DFT results

Q: What does transition-state theory on r2SCAN+rVV10 (no better than guessing on published processes) give for the initial uptake of MoCl5 after the inhibitor pyridine (100 Pa; a full layer wherever it stays) on bare Mo(110) surface against a hydroxylated ZrO2(-111) surface of the monoclinic phase, with 4.5 bridging OH per nm² (under 10 Pa of precursor) (remark: this method missed its lab check on sticking probabilities; first steps on ideal surfaces, not a film's selectivity; this approach missed its lab check on selectivity; uptake on Mo(110) may be too high; uptake on ZrO2 may be too high)?
A: The log10[uptake rate on Mo(110) / uptake rate on ZrO2] at 250 °C is 0.0 and the log10[uptake rate on Mo(110) / uptake rate on ZrO2] at 400 °C is 0.0.